With DFT (r2SCAN), we obtain for a neutral vanadium-on-Cu antisite defect (2-fold site) in vesignieite BaH₂Cu₃V₂O₁₀ [C2/m] (36-atom supercell) (remark: not the ground state) an avg. 1NN radial relaxation around the defect (+ outward, − inward) of 0.059 angstrom and a maximum change in position of a host atom of 0.372 angstrom.
With DFT-PBEsol, we obtain for a neutral Cd vacancy (site 1 of 5) in Pb2Cd5Te7 [P1] (28-atom cell) an avg. 1NN radial relaxation around the defect (+ outward, − inward) of -0.323 angstrom and a maximum change in position of a host atom of 0.816 angstrom.
With DFT (r2SCAN), we obtain for a neutral C-site vacancy (next to 2 Cr and 4 Ti) in Ti₅CrC₂N₄ [P1] (24-atom supercell) an avg. 1NN radial relaxation around the defect (+ outward, − inward) of 0.063 angstrom and a maximum change in position of a host atom of 0.094 angstrom.
Calculations on a neutral Cu-site vacancy (site 2 of 3) in Pt₆AuCu₅ [Immm] (36-atom supercell) with DFT (r2SCAN) yield an avg. 1NN radial relaxation around the defect (+ outward, − inward) of -0.032 angstrom and a maximum change in position of a host atom of 0.067 angstrom.
With DFT (r2SCAN), we obtain for a neutral Sr-site vacancy in Sr₂YRh₄Sb₃ [P4̄m2] (30-atom supercell) an avg. 1NN radial relaxation around the defect (+ outward, − inward) of -0.020 angstrom and a maximum change in position of a host atom of 0.245 angstrom.
With DFT-PBEsol, we obtain for a neutral Ni-site vacancy in Pd₂NiZn [P4/mmm] (32-atom supercell) an avg. 1NN radial relaxation around the defect (+ outward, − inward) of -0.054 angstrom and a maximum change in position of a host atom of 0.078 angstrom.
Calculations on a neutral Al vacancy (next to 4 Sb) in InAl3P2Sb2 [P3m1] (32-atom cell) with DFT (r2SCAN) yield an avg. 1NN radial relaxation around the defect (+ outward, − inward) of -0.223 angstrom and a maximum change in position of a host atom of 0.285 angstrom.
Calculations on a neutral Cs vacancy (14-fold site) in Cs2PtP2 [Cmcm] (30-atom cell) with DFT (r2SCAN) yield an avg. 1NN radial relaxation around the defect (+ outward, − inward) of -0.059 angstrom and a maximum change in position of a host atom of 0.471 angstrom.
Calculations on a neutral Zn-site vacancy (site 2 of 2) in Cd₃HgZn₂Se₆ [Cm] (36-atom supercell) with DFT (r2SCAN) yield an avg. 1NN radial relaxation around the defect (+ outward, − inward) of -0.021 angstrom and a maximum change in position of a host atom of 0.153 angstrom.
With DFT (r2SCAN), we obtain for a neutral Si-on-Hf antisite defect (site 3 of 4) in HfSiC₂ [P3m1] (48-atom supercell) an avg. 1NN radial relaxation around the defect (+ outward, − inward) of -0.210 angstrom and a maximum change in position of a host atom of 0.309 angstrom.
Calculations on a neutral Ag-on-Au antisite (site 2 of 2) in Au6AgSn [P-6m2] (24-atom cell) with DFT (r2SCAN) yield an avg. 1NN radial relaxation around the defect (+ outward, − inward) of -0.006 angstrom and a maximum change in position of a host atom of 0.028 angstrom.
Calculations on a neutral Au-site vacancy in YAuSi [P6̄m2] (36-atom supercell) with DFT (r2SCAN) yield an avg. 1NN radial relaxation around the defect (+ outward, − inward) of -0.063 angstrom and a maximum change in position of a host atom of 0.088 angstrom.
Calculations on a neutral Sc-site vacancy in ScPt₄Al₃ [R3̄m] (32-atom supercell) with DFT (r2SCAN) yield an avg. 1NN radial relaxation around the defect (+ outward, − inward) of -0.049 angstrom and a maximum change in position of a host atom of 0.158 angstrom.
With DFT (r2SCAN), we obtain for a neutral Cu-on-Ni antisite in NiAg2Cu4 [I4mm] (35-atom cell) an avg. 1NN radial relaxation around the defect (+ outward, − inward) of 0.015 angstrom and a maximum change in position of a host atom of 0.019 angstrom.
With DFT (r2SCAN), we obtain for a neutral In-site vacancy in Au₅InGe [P4/mmm] (28-atom supercell) an avg. 1NN radial relaxation around the defect (+ outward, − inward) of -0.078 angstrom and a maximum change in position of a host atom of 0.087 angstrom.
With DFT (r2SCAN), we obtain for a neutral Mn-site vacancy (next to 3 Co, 3 Mn and 6 Nb) in Nb₃Mn₅Co₃Al [P3m1] (36-atom supercell) (remark: doubtful) an avg. 1NN radial relaxation around the defect (+ outward, − inward) of -0.042 angstrom and a maximum change in position of a host atom of 0.112 angstrom.
Calculations on a neutral Sc-site vacancy in Sc₃RuCoGa₄ [P3] (27-atom supercell) with DFT (r2SCAN) yield an avg. 1NN radial relaxation around the defect (+ outward, − inward) of -0.063 angstrom and a maximum change in position of a host atom of 0.205 angstrom.
With DFT (r2SCAN), we obtain for a neutral Mo-on-Zr antisite in ZrNbMo [Imma] (36-atom cell) an avg. 1NN radial relaxation around the defect (+ outward, − inward) of -0.029 angstrom and a maximum change in position of a host atom of 0.040 angstrom.
With DFT (r2SCAN), we obtain for a neutral Ca-site vacancy (next to 8 Ca and 6 In) in Ca₄In₃ [R3̄] (28-atom supercell) an avg. 1NN radial relaxation around the defect (+ outward, − inward) of -0.036 angstrom and a maximum change in position of a host atom of 0.304 angstrom.
With DFT (r2SCAN), we obtain for a neutral K-site vacancy (site 2 of 2) in K₂YScTe₄ [P2/m] (32-atom supercell) an avg. 1NN radial relaxation around the defect (+ outward, − inward) of -0.016 angstrom and a maximum change in position of a host atom of 0.117 angstrom.
Calculations on a neutral W-site vacancy (site 2 of 2) in hP16-WB₃ (48-atom supercell) with DFT (r2SCAN) yield an avg. 1NN radial relaxation around the defect (+ outward, − inward) of -0.022 angstrom and a maximum change in position of a host atom of 0.035 angstrom.
Calculations on a neutral Ag-site vacancy (site 1 of 6) in Pt₅Ag₆ [Cm] (33-atom supercell) with DFT (r2SCAN) yield an avg. 1NN radial relaxation around the defect (+ outward, − inward) of -0.041 angstrom and a maximum change in position of a host atom of 0.086 angstrom.
Calculations on a neutral Cs-site vacancy in Cs₂LiCrI₆ [P3̄m1] (30-atom supercell) with DFT (r2SCAN) yield an avg. 1NN radial relaxation around the defect (+ outward, − inward) of 0.011 angstrom and a maximum change in position of a host atom of 0.045 angstrom.
With DFT (r2SCAN), we obtain for a neutral Si-on-Ge antisite in Ti3Ni3Ge2Si [P-62m] (27-atom cell) an avg. 1NN radial relaxation around the defect (+ outward, − inward) of -0.034 angstrom and a maximum change in position of a host atom of 0.058 angstrom.